At the HSE06 level, a C–F defect pair (C_Si–F_C) in 4H-silicon carbide (lowest-energy configuration for each charge state) (remark: a charge isn't stable at this strain; not checked against measurements) shows a change in defect formation energy at -2% biaxial strain in the (001) plane for charge state +1, with the Fermi level at the VBM of -42 meV.